Relaxed structures from a DFT study of a P vacancy near the interface of HfO2 on In-terminated InP(001)

They can include metastable forms and reference structures, such as a clean host or a free molecule. Learned potentials proposed many of the starting structures, and made any amorphous part.

A periodic cell (H2Hf40In48O91P39, charge +3), relaxed in HSE06:
220
Lattice="11.8136 0 0 0 11.8136 0 -0.8021 0.7051 27.9106" pbc="T T T"
In 9.105 5.64 0.144
In 11.679 8.832 0.232
In 5.262 9.265 0.19
O 1.447 1.464 0.255
In 11.554 3.125 0.501
In 8.843 0.2 0.648
H 9.813 10.51 0.62
In 2.791 0.097 1.169
P 7.172 4.496 1.486
P 1.354 4.791 1.573
P 4.037 7.548 1.625
P 10.071 7.472 1.652
P 6.972 10.526 1.691
P 4.381 1.881 1.882
P 1.098 10.308 2.007
P 10.126 1.783 2.132
In 5.71 6.081 2.908
In 8.51 9.007 3.041
In 2.656 3.316 3.126
In 11.601 6.012 3.107
In 5.667 0.165 3.286
In 8.435 3.21 3.285
In 2.691 8.889 3.325
In 11.528 0.106 3.377
P 4.277 4.65 4.593
P 7.077 7.519 4.585
P 1.312 1.685 4.686
P 10.016 4.697 4.698
P 9.975 10.408 4.693
P 4.131 10.494 4.737
P 7.104 1.64 4.791
P 1.124 7.45 4.793
In 11.191 2.795 5.802
In 3.067 6.381 5.884
In 5.674 9.023 6.125
In 5.637 3.172 6.169
In 8.502 6.11 6.171
In 11.504 9.039 6.191
In 8.571 11.915 6.184
In 2.656 11.959 6.209
P 4.151 1.673 7.62
P 9.987 7.588 7.644
P 10.05 1.589 7.69
P 7.075 4.623 7.677
P 4.187 7.606 7.732
P 1.153 10.513 7.666
P 7.108 10.464 7.661
In 8.537 3.105 9.098
In 5.641 11.969 9.075
In 5.642 6.083 9.192
In 8.549 9.046 9.206
In 2.618 9.068 9.153
In 11.509 11.915 9.205
In 2.952 2.858 9.448
In 11.169 6.43 9.496
P 4.137 10.556 10.546
P 7.092 1.605 10.57
P 1.119 1.69 10.638
P 10.011 4.545 10.61
P 4.052 4.711 10.678
P 7.11 7.539 10.668
P 1.167 7.62 10.7
P 10.085 10.415 10.717
In 5.574 3.083 11.997
In 5.6 9.088 12.037
In 2.686 12.016 12.048
In 8.542 11.903 12.081
In -0.233 3.261 12.178
In 8.551 6.01 12.168
In 2.507 6.125 12.29
In -0.346 8.95 12.404
P 9.996 1.696 13.415
P 6.98 4.521 13.472
P 4.112 7.713 13.528
P 1.307 10.567 13.535
P 4.167 1.646 13.566
P 7.04 10.491 13.578
P 0.968 4.767 13.79
P 9.986 7.324 13.759
In 11.334 11.89 14.721
In 2.848 3.421 14.757
In 5.598 6.137 14.832
In 8.328 2.903 14.874
In 8.398 8.892 15.024
In 2.983 9.388 15.086
In 5.765 12.109 15.087
O 10.195 10.179 15.151
O 3.963 5.079 15.588
O 7.21 1.506 15.906
O 9.465 4.333 15.901
In 10.953 6.024 15.856
O 7.068 7.175 15.886
O 4.465 10.636 15.996
H 2.115 8.896 16.472
O -0.432 7.942 16.744
O 2.489 3.07 16.783
O -0.221 11.849 16.755
O 0.905 5.648 17.138
O 8.603 9.058 17.146
Hf 10.71 9.88 17.056
Hf 3.071 5.105 17.429
O 5.043 1.159 17.572
O 6.973 3.632 17.703
Hf 8.899 4.093 17.816
O 2.968 7.104 17.847
O 6.794 11.252 17.772
O 9.075 2.054 17.904
O 10.22 5.763 17.944
Hf 7.164 7.412 17.885
Hf 4.819 10.859 17.948
O -0.096 2.847 17.962
Hf 7.073 1.531 18.149
Hf 3.383 2.02 18.233
Hf 0.951 7.551 18.24
O 5.789 8.82 18.245
O 4.363 3.875 18.335
O 0.598 9.55 18.306
O 9.739 11.136 18.313
Hf 10.891 1.103 18.394
O 5.459 6.332 18.407
O 2.925 11.79 18.411
Hf 0.033 4.559 18.831
O 7.819 5.606 18.959
Hf 8.084 10.202 19.024
O 2.008 4.852 19.208
Hf 4.219 7.679 19.42
O 8.474 7.988 19.392
Hf 5.949 4.566 19.461
O 3.965 9.781 19.528
O 9.895 4.162 19.637
O 0.418 11.893 19.599
Hf 1.85 10.452 19.668
O 6.275 2.587 19.841
O -0.24 6.852 19.884
O 2.117 8.19 19.939
O 7.705 12.279 19.88
Hf 9.478 6.338 20.035
O 3.069 2.474 20.145
O 10.387 1.51 20.522
O 4.123 5.578 20.538
O 6.781 9.823 20.622
O 9.474 10.136 20.599
O 5 12.113 20.672
O 0.291 4.053 20.811
Hf 2.303 4.305 21.162
Hf 10.928 11.469 21.235
O 0.53 9.896 21.332
Hf 6.761 1.406 21.404
O 4.826 7.989 21.37
Hf 4.954 10.22 21.42
Hf 10.229 3.303 21.507
O 6.465 5.001 21.505
O 2.818 11.103 21.473
Hf 3.395 1.264 21.749
Hf 0.973 7.795 21.714
O 9.292 5.221 21.759
O 8.229 2.751 22.057
Hf 8.194 9.898 22.118
O 1.993 2.683 22.314
Hf 4.98 6.133 22.347
O 1.824 5.985 22.352
O 5.014 2.117 22.526
O 8.191 7.98 22.507
O 6.716 11.415 22.605
O 0.419 12.259 22.584
O 9.661 11.216 22.834
O -0.467 7.734 22.952
O 2.293 8.762 22.964
O 3.894 4.529 23.157
Hf 7.832 4.619 23.168
Hf 1.613 10.678 23.235
O -0.625 3.407 23.333
O 4.602 10.211 23.401
O 2.718 0.75 23.729
Hf 0.769 2.022 23.85
O 6.488 6.069 23.871
O 4.008 6.812 24.143
O 9.042 5.961 24.328
O 8.028 9.858 24.254
O -0.073 10.045 24.296
Hf 4.652 3.006 24.407
O 6.571 3.258 24.353
Hf 2.179 5.69 24.406
Hf 8.021 7.767 24.488
O 8.948 3.444 24.608
Hf 6.237 10.885 24.598
O 1.958 3.639 24.7
O 10.816 0.958 24.765
O 0.154 5.94 24.821
O 5.965 8.498 24.753
Hf 3.718 8.826 24.755
Hf 9.864 10.814 24.803
O 5.206 0.913 24.93
Hf -0.129 8.072 24.916
Hf 10.406 4.701 25.139
O 2.438 10.389 25.1
O 1.944 7.63 25.267
O 7.941 12.017 25.31
O 9.781 8.604 25.394
Hf 7.832 2.137 25.632
Hf 5.464 6.564 25.708
Hf 3.387 12.103 25.738
O 1.371 1.313 25.819
O 5.02 4.622 26.006
O 4.81 10.455 26.073
O -0.241 3.401 26.272
O 3.683 2.411 26.355
O 7.292 6.96 26.404
Hf -0.6 1.18 26.653
Hf 1.816 3.304 26.674
O 2.281 5.255 26.672
O 4.152 7.821 26.653
O 10.669 11.068 26.757
O 9.384 1.946 27.019
O 9.693 5.123 27.103
O 0.216 8.215 27.089
O 6.756 2.249 27.335
In 2.03 7.198 27.458
O 3.119 11.586 27.71
In 5.129 3.446 27.789

A periodic cell (H2Hf40In48O91P39, charge +2, net moment 1 μB), relaxed in HSE06:
220
Lattice="11.8136 0 0 0 11.8136 0 -0.8021 0.7051 27.9106" pbc="T T T"
In 9.099 5.642 0.165
In 5.266 9.28 0.211
O 1.452 1.458 0.256
In 11.696 8.84 0.254
In 11.564 3.134 0.52
H 9.788 10.499 0.568
In 8.836 0.193 0.653
In 2.789 0.093 1.188
P 7.179 4.492 1.519
P 1.359 4.795 1.59
P 4.044 7.55 1.631
P 10.078 7.474 1.663
P 6.975 10.528 1.712
P 4.381 1.881 1.888
P 1.103 10.306 2.039
P 10.127 1.775 2.122
In 5.698 6.076 2.946
In 11.605 6.018 3.14
In 8.513 9.002 3.064
In 2.664 3.319 3.153
In 5.67 0.17 3.309
In 8.465 3.204 3.319
In 11.527 0.122 3.405
In 2.702 8.875 3.358
P 4.263 4.653 4.626
P 7.082 7.514 4.6
P 1.315 1.688 4.698
P 10.044 4.686 4.731
P 9.978 10.408 4.704
P 4.136 10.495 4.749
P 7.111 1.643 4.804
P 1.14 7.444 4.816
In 11.292 2.866 5.926
In 2.967 6.258 6.025
In 5.669 9.013 6.14
In 2.683 0.169 6.228
In 5.614 3.147 6.189
In 8.511 6.101 6.188
In 11.509 9.035 6.204
In 8.573 11.914 6.2
P 10.048 1.59 7.7
P 4.11 1.716 7.657
P 7.06 4.625 7.683
P 4.181 7.604 7.736
P 10.012 7.566 7.654
P 1.153 10.53 7.667
P 7.101 10.467 7.675
In 8.534 3.112 9.101
In 2.627 3.205 9.109
In 2.615 9.071 9.15
In 5.609 12.002 9.067
In 5.617 6.082 9.215
In 8.567 9.033 9.201
In 11.524 11.948 9.229
In 11.293 6.305 9.393
P 4.136 10.561 10.542
P 7.087 1.605 10.566
P 1.156 1.745 10.587
P 10.017 4.547 10.603
P 4.016 4.688 10.643
P 7.114 7.542 10.662
P 1.165 7.612 10.684
P 10.09 10.419 10.708
In 5.528 3.083 11.943
In 5.598 9.089 12.022
In 2.683 12.066 11.992
In -0.228 3.237 12.148
In 8.559 6.009 12.147
In 8.546 11.908 12.066
In 2.529 6.12 12.25
In -0.341 8.941 12.371
P 9.995 1.694 13.417
P 6.964 4.513 13.432
P 4.111 7.717 13.52
P 1.313 10.585 13.492
P 4.159 1.654 13.557
P 7.045 10.487 13.566
P 9.986 7.324 13.75
P 0.964 4.772 13.765
In 2.841 3.432 14.74
In 11.339 11.878 14.706
In 8.309 2.907 14.848
In 5.602 6.134 14.802
In 8.398 8.887 15.012
In 2.975 9.407 15.055
In 5.766 12.112 15.05
O 10.193 10.175 15.153
O 3.971 5.08 15.588
In 10.966 6.014 15.828
O 7.197 1.51 15.904
O 9.456 4.326 15.891
O 7.065 7.166 15.884
O 4.466 10.648 15.985
H 2.124 8.913 16.454
O -0.431 7.935 16.742
O -0.225 11.842 16.75
O 2.494 3.073 16.777
O 0.911 5.644 17.133
O 8.599 9.054 17.143
Hf 10.707 9.871 17.05
Hf 3.076 5.103 17.419
O 5.042 1.158 17.593
O 6.972 3.626 17.707
Hf 8.899 4.087 17.803
O 2.969 7.104 17.845
O 6.794 11.248 17.777
O 9.077 2.048 17.904
O 10.227 5.752 17.932
Hf 7.162 7.408 17.876
Hf 4.818 10.86 17.934
O -0.084 2.834 17.962
Hf 7.072 1.527 18.147
Hf 3.377 2.02 18.231
Hf 0.953 7.547 18.234
O 5.786 8.816 18.24
O 4.363 3.873 18.339
O 0.599 9.546 18.305
O 9.74 11.127 18.315
Hf 10.892 1.093 18.385
O 5.46 6.331 18.416
O 2.921 11.787 18.407
Hf 0.036 4.552 18.821
O 7.822 5.602 18.947
Hf 8.084 10.195 19.024
O 2.01 4.849 19.204
Hf 4.22 7.682 19.416
O 8.476 7.983 19.388
Hf 5.951 4.562 19.46
O 3.967 9.783 19.525
O 9.898 4.155 19.627
O 0.417 11.888 19.598
Hf 1.85 10.448 19.665
O 6.277 2.585 19.846
O -0.238 6.849 19.878
O 2.119 8.189 19.939
O 7.705 12.276 19.884
Hf 9.483 6.33 20.02
O 3.065 2.468 20.146
O 10.387 1.506 20.523
O 4.12 5.563 20.547
O 6.78 9.818 20.625
O 9.472 10.133 20.603
O 5.001 12.113 20.685
O 0.291 4.052 20.805
Hf 2.302 4.304 21.157
Hf 10.928 11.466 21.234
O 0.531 9.893 21.331
Hf 6.762 1.404 21.407
O 4.823 7.984 21.367
Hf 4.954 10.217 21.422
Hf 10.231 3.3 21.502
O 6.469 5.002 21.505
O 2.819 11.101 21.473
O 9.294 5.221 21.75
Hf 0.977 7.793 21.716
Hf 3.397 1.263 21.754
O 8.232 2.751 22.059
Hf 8.194 9.897 22.123
O 1.995 2.685 22.317
Hf 4.98 6.128 22.349
O 1.827 5.981 22.354
O 5.014 2.119 22.531
O 8.185 7.982 22.515
O 6.718 11.412 22.611
O 0.42 12.256 22.583
O 9.665 11.212 22.838
O -0.461 7.732 22.956
O 2.294 8.759 22.966
O 3.901 4.528 23.176
Hf 7.838 4.621 23.168
Hf 1.615 10.676 23.236
O -0.626 3.399 23.326
O 4.606 10.201 23.404
O 2.718 0.745 23.729
Hf 0.768 2.022 23.85
O 6.49 6.065 23.873
O 4.011 6.813 24.145
O 9.045 5.963 24.326
O 8.031 9.858 24.261
O -0.07 10.044 24.298
Hf 4.659 3.005 24.416
O 6.577 3.257 24.354
Hf 2.18 5.688 24.413
Hf 8.023 7.768 24.496
O 8.952 3.448 24.613
Hf 6.237 10.88 24.604
O 1.949 3.639 24.704
O 10.818 0.956 24.768
O 0.152 5.939 24.828
O 5.971 8.498 24.763
Hf 3.719 8.822 24.768
Hf 9.869 10.814 24.809
O 5.205 0.906 24.931
Hf -0.125 8.072 24.923
O 2.439 10.388 25.101
Hf 10.401 4.706 25.16
O 1.945 7.628 25.273
O 7.941 12.017 25.308
O 9.784 8.602 25.395
Hf 7.837 2.135 25.636
Hf 5.468 6.559 25.714
Hf 3.386 12.103 25.743
O 1.371 1.314 25.818
O 5.03 4.617 26.02
O 4.808 10.451 26.082
O -0.239 3.403 26.28
O 3.684 2.41 26.352
O 7.296 6.951 26.41
Hf -0.599 1.183 26.66
Hf 1.819 3.3 26.678
O 2.284 5.253 26.67
O 4.153 7.809 26.653
O 10.683 11.067 26.762
O 9.384 1.945 27.013
O 9.692 5.128 27.114
O 0.22 8.22 27.093
O 6.753 2.244 27.332
In 2.028 7.191 27.475
O 3.116 11.592 27.714
In 5.137 3.45 27.812

A periodic cell (H2Hf40In48O91P39, charge +1), relaxed in HSE06:
220
Lattice="11.8136 0 0 0 11.8136 0 -0.8021 0.7051 27.9106" pbc="T T T"
In 9.082 5.644 0.202
In 5.255 9.264 0.225
O 1.454 1.425 0.263
In 11.706 8.842 0.282
H 9.773 10.485 0.535
In 11.572 3.137 0.554
In 8.824 0.176 0.66
In 2.782 0.06 1.216
P 7.152 4.497 1.544
P 1.366 4.788 1.616
P 4.034 7.534 1.65
P 10.093 7.464 1.687
P 6.971 10.507 1.718
P 4.374 1.862 1.887
P 10.128 1.753 2.122
P 1.126 10.25 2.091
In 5.636 6.047 3.028
In 8.508 8.981 3.082
In 2.702 3.328 3.193
In 11.637 6.041 3.198
In 5.663 0.148 3.318
In 8.461 3.191 3.315
In 11.531 0.094 3.41
In 2.696 8.777 3.457
P 7.072 7.502 4.612
P 1.315 1.671 4.685
P 4.188 4.69 4.726
P 10.03 4.682 4.723
P 9.985 10.381 4.71
P 7.119 1.621 4.793
P 4.127 10.478 4.756
P 1.211 7.316 4.946
In 11.275 2.846 5.886
In 2.695 0.175 6.241
In 5.597 3.128 6.151
In 8.495 6.085 6.203
In 5.606 8.95 6.158
In 11.545 8.988 6.178
In 8.565 11.884 6.2
In 2.636 5.768 6.514
P 9.998 7.58 7.643
P 10.035 1.589 7.68
P 4.099 1.746 7.661
P 7.026 4.624 7.68
P 4.113 7.532 7.696
P 1.151 10.525 7.657
P 7.063 10.454 7.659
In 2.563 3.527 8.781
In 5.598 12.028 9.045
In 8.529 3.131 9.074
In 2.649 9.064 9.114
In 5.599 6.132 9.216
In 8.57 9.069 9.186
In -0.247 12.003 9.209
In 11.284 6.347 9.387
P 1.231 1.9 10.422
P 4.133 10.585 10.524
P 7.092 1.619 10.55
P 10.02 4.566 10.582
P 4.003 4.688 10.601
P 1.17 7.637 10.675
P 7.13 7.571 10.656
P 10.113 10.459 10.681
In 2.671 0.355 11.885
In 5.515 3.108 11.896
In 5.599 9.115 11.999
In 8.56 11.932 12.043
In -0.192 3.242 12.083
In 8.566 6.028 12.131
In 2.544 6.121 12.209
In -0.328 8.978 12.344
P 10.017 1.717 13.394
P 6.961 4.527 13.406
P 1.328 10.661 13.426
P 4.157 1.678 13.529
P 4.11 7.738 13.497
P 7.06 10.503 13.549
P 0.967 4.782 13.739
P 9.999 7.346 13.736
In 2.846 3.452 14.722
In 11.348 11.893 14.693
In 8.31 2.919 14.817
In 5.602 6.154 14.774
In 8.405 8.898 14.998
In 2.971 9.456 14.999
In 5.77 12.132 15.009
O 10.206 10.186 15.149
O 3.98 5.097 15.587
In 10.977 6.016 15.805
O 7.194 1.525 15.892
O 9.456 4.33 15.883
O 7.063 7.171 15.879
O 4.47 10.673 15.967
H 2.108 8.944 16.39
O -0.43 7.936 16.744
O -0.224 11.85 16.744
O 2.505 3.086 16.766
Hf 10.713 9.875 17.042
O 0.916 5.646 17.128
O 8.602 9.061 17.135
Hf 3.082 5.111 17.411
O 5.044 1.167 17.607
O 6.972 3.628 17.712
Hf 8.899 4.09 17.792
O 2.97 7.118 17.836
O 6.797 11.253 17.776
O 9.082 2.051 17.9
O 10.233 5.75 17.924
Hf 7.163 7.412 17.867
Hf 4.819 10.869 17.915
O -0.064 2.828 17.966
Hf 7.074 1.532 18.143
Hf 3.374 2.028 18.227
Hf 0.953 7.548 18.232
O 5.787 8.822 18.229
O 4.363 3.88 18.341
O 0.612 9.549 18.296
O 9.746 11.126 18.315
Hf 10.896 1.093 18.383
O 5.461 6.338 18.425
O 2.921 11.792 18.4
Hf 0.041 4.553 18.813
O 7.824 5.605 18.939
Hf 8.087 10.198 19.022
O 2.012 4.863 19.202
Hf 4.221 7.695 19.41
O 8.48 7.985 19.38
Hf 5.952 4.565 19.465
O 3.974 9.792 19.517
O 9.9 4.154 19.618
O 0.419 11.886 19.598
Hf 1.855 10.45 19.663
O 6.281 2.589 19.851
O -0.238 6.852 19.875
O 2.124 8.191 19.939
O 7.705 12.279 19.883
Hf 9.486 6.328 20.01
O 3.062 2.466 20.145
O 10.39 1.504 20.523
O 4.123 5.545 20.559
O 6.783 9.816 20.624
O 9.472 10.134 20.604
O 5.004 12.117 20.695
O 0.293 4.055 20.799
Hf 2.302 4.306 21.156
Hf 10.932 11.464 21.236
O 0.534 9.891 21.33
Hf 6.763 1.406 21.409
O 4.821 7.98 21.362
Hf 4.958 10.22 21.423
Hf 10.234 3.301 21.5
O 6.474 5.006 21.51
O 2.824 11.099 21.474
O 9.296 5.223 21.743
Hf 0.983 7.791 21.723
Hf 3.399 1.266 21.76
O 8.237 2.752 22.063
Hf 8.195 9.896 22.127
O 2 2.689 22.321
O 1.832 5.977 22.361
Hf 4.979 6.125 22.357
O 5.016 2.121 22.535
O 8.183 7.982 22.521
O 6.72 11.409 22.612
O 0.425 12.252 22.582
O 9.671 11.204 22.841
O -0.451 7.728 22.964
O 2.295 8.756 22.972
O 3.907 4.526 23.197
Hf 7.847 4.622 23.174
Hf 1.62 10.675 23.239
O -0.627 3.383 23.315
O 4.612 10.188 23.406
O 2.72 0.739 23.73
Hf 0.766 2.021 23.852
O 6.493 6.062 23.88
O 4.014 6.812 24.154
O 9.048 5.964 24.33
O 8.032 9.857 24.264
O -0.066 10.042 24.301
Hf 4.668 3.005 24.43
O 6.587 3.253 24.354
Hf 2.178 5.683 24.431
Hf 8.023 7.768 24.505
O 8.96 3.454 24.627
Hf 6.236 10.877 24.61
O 1.937 3.637 24.713
O 10.821 0.95 24.773
O 0.146 5.936 24.844
O 5.977 8.494 24.774
Hf 3.72 8.817 24.785
Hf 9.873 10.812 24.816
O 5.206 0.9 24.933
Hf -0.119 8.072 24.936
O 2.44 10.386 25.104
Hf 10.388 4.717 25.206
O 1.947 7.623 25.288
O 7.942 12.014 25.307
O 9.785 8.601 25.392
Hf 7.842 2.131 25.645
Hf 5.471 6.554 25.727
O 1.37 1.312 25.818
Hf 3.386 12.1 25.753
O 5.039 4.609 26.029
O 4.807 10.446 26.087
O 3.685 2.405 26.348
O -0.24 3.403 26.303
O 7.303 6.942 26.42
Hf -0.6 1.18 26.67
Hf 1.819 3.286 26.692
O 2.288 5.245 26.67
O 4.16 7.805 26.661
O 10.693 11.06 26.769
O 9.382 1.935 27.012
O 9.683 5.129 27.141
O 0.213 8.217 27.099
O 6.749 2.235 27.332
In 2.007 7.169 27.512
O 3.11 11.582 27.717
In 5.143 3.449 27.835

A periodic cell (H2Hf40In48O91P39, net moment 1 μB), relaxed in HSE06:
220
Lattice="11.8136 0 0 0 11.8136 0 -0.8021 0.7051 27.9106" pbc="T T T"
H 9.487 10.493 0.131
O 1.346 1.606 0.23
In 9.135 5.603 0.196
In 11.726 8.814 0.253
In 5.282 9.321 0.277
In 8.721 0.165 0.634
In 11.522 3.097 0.757
In 2.73 0.142 1.17
P 7.194 4.472 1.548
P 4.04 7.554 1.636
P 1.322 4.814 1.667
P 10.07 7.489 1.662
P 6.936 10.541 1.822
P 4.331 1.907 1.883
P 1.059 10.344 2.02
P 10.015 1.667 2.166
In 5.689 6.067 2.981
In 8.493 8.987 3.131
In 2.619 3.306 3.228
In 11.54 6.02 3.223
In 2.676 8.913 3.349
In 5.601 0.208 3.372
In 8.468 3.195 3.421
In 11.493 0.12 3.502
P 7.073 7.491 4.642
P 1.259 1.686 4.713
P 4.234 4.664 4.658
P 10.078 4.617 4.801
P 1.115 7.496 4.811
P 9.949 10.385 4.763
P 4.098 10.501 4.786
P 7.046 1.659 4.865
In 2.923 6.296 6.033
In 2.653 0.223 6.25
In 8.568 6.088 6.212
In 5.657 9.021 6.169
In 8.558 11.944 6.245
In -0.152 3.164 6.323
In 5.553 3.161 6.276
In 11.471 9.011 6.288
P 10.05 1.62 7.668
P 3.945 1.845 7.736
P 7.061 4.633 7.707
P 10.119 7.429 7.74
P 7.082 10.469 7.706
P 1.13 10.552 7.691
P 4.153 7.614 7.75
In 5.53 0.249 9.04
In 2.203 3.525 8.951
In 8.563 3.102 9.115
In -0.063 5.886 9.127
In 5.571 6.058 9.228
In 8.608 8.958 9.177
In 2.569 9.069 9.18
In 11.469 11.991 9.226
P 4.111 10.583 10.533
P 7.05 1.617 10.551
P 1.127 1.793 10.564
P 10.05 4.588 10.556
P 3.922 4.659 10.597
P 7.086 7.541 10.647
P 1.115 7.584 10.661
P 10.063 10.415 10.692
In 5.472 3.107 11.892
In 2.649 12.112 11.95
In 5.579 9.101 11.993
In 8.513 11.908 12.026
In -0.29 3.237 12.129
In 8.583 6.014 12.079
In 2.525 6.15 12.212
In -0.35 8.923 12.307
P 9.96 1.674 13.414
P 6.955 4.523 13.375
P 4.136 1.672 13.546
P 4.103 7.734 13.517
P 1.299 10.594 13.458
P 7.032 10.486 13.553
P 9.974 7.33 13.729
P 0.943 4.78 13.753
In 2.821 3.451 14.73
In 11.328 11.867 14.685
In 8.268 2.907 14.806
In 5.609 6.14 14.755
In 8.392 8.883 14.988
In 2.962 9.434 15.029
In 5.752 12.121 15.008
O 10.177 10.175 15.16
O 3.988 5.083 15.582
In 11.011 6.002 15.765
O 7.17 1.514 15.903
O 9.449 4.306 15.853
O 7.058 7.17 15.871
O 4.463 10.666 15.988
H 2.14 8.938 16.454
O -0.408 7.933 16.726
O -0.226 11.827 16.742
O 2.517 3.085 16.781
Hf 10.705 9.857 17.042
O 0.953 5.648 17.122
O 8.598 9.045 17.138
Hf 3.116 5.114 17.413
O 5.046 1.159 17.629
O 6.987 3.62 17.706
Hf 8.92 4.078 17.761
O 2.989 7.116 17.847
O 6.802 11.244 17.788
O 9.089 2.037 17.895
O 10.263 5.733 17.878
Hf 7.178 7.414 17.854
Hf 4.822 10.866 17.93
O -0.062 2.809 17.951
Hf 7.08 1.524 18.145
Hf 3.381 2.029 18.241
Hf 0.969 7.551 18.217
O 4.386 3.869 18.343
O 5.804 8.818 18.253
O 0.603 9.547 18.314
O 9.743 11.112 18.317
Hf 10.9 1.073 18.376
O 5.471 6.33 18.395
O 2.921 11.792 18.416
Hf 0.067 4.543 18.782
O 7.848 5.608 18.899
Hf 8.088 10.19 19.036
O 2.038 4.833 19.191
Hf 5.982 4.565 19.438
Hf 4.239 7.679 19.416
O 8.496 7.982 19.386
O 3.978 9.789 19.529
O 9.92 4.157 19.586
O 0.426 11.885 19.609
Hf 1.859 10.447 19.67
O 6.286 2.589 19.848
O -0.223 6.844 19.848
O 2.13 8.191 19.941
O 7.704 12.278 19.891
Hf 9.512 6.32 19.98
O 3.078 2.469 20.161
O 10.388 1.491 20.512
O 4.135 5.601 20.525
O 6.788 9.822 20.643
O 9.472 10.15 20.619
O 5.002 12.117 20.711
O 0.307 4.057 20.769
Hf 2.31 4.297 21.15
O 0.541 9.897 21.345
Hf 10.947 11.473 21.258
Hf 6.758 1.41 21.41
O 4.838 7.997 21.371
Hf 4.96 10.217 21.434
Hf 10.239 3.296 21.46
O 6.496 5.013 21.478
O 2.826 11.096 21.494
O 9.303 5.232 21.713
Hf 1.007 7.8 21.722
Hf 3.387 1.265 21.78
O 8.238 2.758 22.046
Hf 8.199 9.909 22.146
O 1.982 2.688 22.323
Hf 5.011 6.129 22.332
O 1.833 5.975 22.358
O 5.01 2.116 22.548
O 8.192 7.994 22.537
O 6.735 11.425 22.628
O 0.428 12.265 22.616
O 9.686 11.188 22.859
O -0.441 7.722 22.951
O 2.31 8.764 22.972
O 3.934 4.536 23.116
O -0.611 3.37 23.229
Hf 7.871 4.623 23.157
Hf 1.622 10.687 23.263
O 4.647 10.177 23.426
O 2.72 0.743 23.755
Hf 0.756 2.068 23.905
O 6.52 6.057 23.863
O 4.033 6.801 24.133
O 9.088 5.955 24.323
O 8.032 9.857 24.298
O -0.051 10.021 24.324
Hf 4.637 3.01 24.43
O 6.581 3.269 24.361
Hf 2.222 5.668 24.4
Hf 8.043 7.755 24.509
O 8.983 3.458 24.584
Hf 6.247 10.911 24.628
O 2.172 3.591 24.689
O 10.836 0.902 24.763
O 0.178 5.897 24.821
O 5.991 8.457 24.802
Hf 3.745 8.803 24.787
Hf 9.886 10.797 24.832
O 5.199 0.905 24.941
Hf -0.107 8.04 24.916
O 2.468 10.368 25.116
Hf 10.42 4.687 25.217
O 1.963 7.603 25.263
O 7.956 12.061 25.273
O 9.804 8.578 25.399
Hf 7.862 2.168 25.633
Hf 5.496 6.542 25.717
Hf 3.387 12.09 25.782
O 1.429 1.229 25.91
O -0.081 3.233 25.872
O 4.994 4.608 26.001
O 4.836 10.44 26.124
O 3.713 2.389 26.408
O 7.342 6.868 26.414
Hf -0.606 1.2 26.648
O 4.159 7.754 26.647
Hf 1.848 3.277 26.668
O 2.236 5.235 26.684
O 10.673 11.072 26.789
O 9.435 2.053 26.985
O 0.238 8.198 27.082
O 9.794 5.053 27.167
O 6.75 2.254 27.319
In 2.045 7.177 27.485
In 5.137 3.463 27.833
O 3.118 11.599 27.76
